First-principles data

formula, space group, case, functional, remark, result
formation of Si(NH2)4 and Si(OH)(NH2)3 from Si(NH2)3(NHSi(NH2)3) and H2O in aqueous solution, -, "1 M undissociated species in pure water, implicit solvent only", PBE0-D3(BJ)/SMD//B3LYP-D4, checked against only a few measurements, reaction Gibbs energy ΔrG at 25 °C -40.4 kJ/mol
β-Si3N4(0001) with 6.0 OH and 6.0 NH per nm², -, "tetraisopropoxohafnium adsorbed, 1.50 nm² cell", rev-vdW-DF2//r2SCAN+rVV10, not checked against measurements; the slab has a lower form, E_ads of the molecule (negative = bound) -1.41 eV
solid ruthenium formation via RuCl4(g) + 2/3 Al(CH3)3(g) → Ru(s) + 2/3 AlCl3(g) + 2 CH3Cl(g), -, -, r2SCAN+rVV10//rev-vdW-DF2, "this method missed its lab check, putting depositions too far uphill", "E_elec(products) − E_elec(reactants) -3.51 eV; ΔrG at 200 °C, pi = 1 bar for every gas -3.85 eV; ΔrG at 300 °C, pi = 1 bar for every gas -3.93 eV; ΔrG at 400 °C, pi = 1 bar for every gas -4.00 eV"
(100)-oriented Si0.5Ge0.5 in the 2×1 dimer reconstruction with one chemisorbed H at every dimer atom, -, "surface Si atom (bonded to 3 Ge, and to C of the adsorbate; level with the adsorbate-free surface's top heavy atom) beside reacted CH2 (turned into CH3 (with H from the slab, on Si)), surface coverage 0.82 nm⁻²", r2SCAN+rVV10, one random arrangement of the alloy; other products may be lower, shortest Si–Ge bond length 2.38 angstrom; max. Si-Ge bond distance 2.45 angstrom; silicon–carbon bond distance to the adsorbate 1.88 angstrom
a-In-Ga-O (cation ratio In:Ga = 1:2), -, "In atom (bonded to 6 O at 2.05 to 2.41 Å), pristine, quenched model 1", LAK on r2SCAN geometries, "such values missed their lab check, which had only other elements; a learned potential made the glass", ¹¹⁵In C_Q -325 MHz
TiB2 (titanium diboride), No. 191, interstitial H (H_i) diffusion, RPBE on rescaled r2SCAN geometries, not checked against measurements, "Em (3D diffusion, without ZPE) 1.47 eV; 3D diffusion barrier with r2SCAN zero-point correction 1.48 eV"
180° domain wall on the (10-10) plane in wurtzite Al0.583In0.417N, -, "zigzag IDB*, single disorder realization, 216 sites", PBEsol on r2SCAN+rVV10 geometries, not checked against measurements, domain wall energy per unit area 243 mJ/m²
the gas-phase dissociative ionization e⁻ + [TaF5]2 → TaF5⁺ + TaF5 + 2 e⁻, -, -, r2SCAN-D4//ωB97X-D3(BJ), not checked against measurements, 0 K thermochemical threshold energy 14.45 eV
2×1-reconstructed Si(100) with both atoms of each dimer terminated by one H apiece, -, "reaction EtOH → OEt* + H* (by O-H scission, opening one of the surface's Si-Si bonds; EtOH = ethanol), 1.18 nm² surface unit cell, gas-phase pressure of 10 Pa", transition-state theory on rev-vdW-DF2//r2SCAN+rVV10, this method missed its lab check on sticking probabilities, "activation energy for reaction out of the adsorbed state from the Arrhenius equation at 250 °C 1.04 eV; lg(k/s⁻¹) for the reaction starting from the adsorbed state, 250 °C 1.6; base-10 logarithm of the reverse rate coefficient in s⁻¹ at 250 °C -3.7; log10 of the reaction probability per surface collision at 250 °C -11.9"
amorphous InGaZnO4 (cooled at 270 K/ps), -, "O atom (bonded to 1 In, 1 Ga and 1 Zn; 3.34 Å from the defect) at an O vacancy (charge +2; the missing O was bonded to 1 In, 1 Ga and 2 Zn; nearest metals In at 2.2 Å, Ga at 2.4 Å, Zn at 2.4 Å, Zn at 2.5 Å and In at 3.6 Å)", HSE06 on r2SCAN geometries, such values missed their lab check; a learned potential made the glass, ¹⁷O quadrupolar coupling constant C_Q 5.63 MHz
adsorbed H2S on 4H-SiC(0001):H with every surface Si site bearing one H, -, "not dissociated, surface concentration 1.02E14 cm-2", RPA@PBEsol//r2SCAN+rVV10, not checked against measurements, adsorption energy (negative if bound) -0.08 eV
isolated neutral Co–In atom pair, -, "lowest state found, referenced to the free atoms", scalar-relativistic MP2, "not checked against measurements; far from CCSD(T), as second order isn't enough", two-body interaction energy at 1.5 Å separation 15.09 eV; two-body interaction energy at 1.6 Å separation 8.956 eV
Re on Mo's site beside a vacancy of S in free-standing monolayer 2H-MoS2, -, -, rev-vdW-DF2, "a lower bound, as the guest's own compounds aren't counted; not checked against measurements", "defect formation energy in the neutral charge state, Mo-rich limit, hcp Re reference 2.60 eV; defect formation energy in the neutral charge state, S-rich limit, hcp Re reference 1.26 eV"
oxygen vacancy in amorphous In–Ga–Zn–O (In:Ga:Zn = 2:1:2), -, 161-atom model no. 3, r2SCAN + transition-state theory, a learned potential made the glass; not checked against measurements, "log10 of the defect diffusion coefficient in cm²/s at 100 °C, with the Fermi level at the CBM and trapping at charge 0 -19.9; log10 of the defect diffusion coefficient in cm²/s at 200 °C, with the Fermi level at the CBM and trapping at charge 0 -16.2; log10 of the defect diffusion coefficient in cm²/s at 300 °C, with the Fermi level at the CBM and trapping at charge 0 -13.7; log10 of the defect diffusion coefficient in cm²/s at 400 °C, with the Fermi level at the CBM and trapping at charge 0 -12.1"
a-InGaZnO (In:Ga:Zn = 1:1:2), -, "O atom (neighbours Zn at 1.85 Å (which has 3 O), Ga at 1.88 Å (4 O), In at 2.27 Å (6 O); 3.18 Å from the defect) at an O vacancy (charge +1; the missing O was bonded to 1 In, 1 Ga and 2 Zn; nearest metals In at 1.6 Å, Zn at 2.3 Å, Zn at 2.5 Å, Ga at 2.7 Å and Zn at 3.5 Å)", HSE06 on r2SCAN geometries, not checked against measurements; a learned potential made the glass; this form is never the stable one in HSE06, ¹⁷O isotropic hyperfine coupling constant -14.4 MHz; ¹⁷O hyperfine principal value (smallest in magnitude) -0.7 MHz; intermediate-magnitude principal value of the ¹⁷O hyperfine tensor -0.8 MHz; largest-magnitude principal value of the ¹⁷O hyperfine tensor -41.6 MHz
reaction of the F⁻ ion with Si(SiH3)(OH)2-H (a cluster model of Si) in water that breaks the Si-H bond, -, "3 additional explicit H₂O, etchant at 1 mol L⁻¹, associative reaction path", ωB97M-V/C-PCM//B3LYP-D4, this method missed its lab check, Gibbs free energy of the product complex relative to the separated reactants at 25 °C -70.6 kJ/mol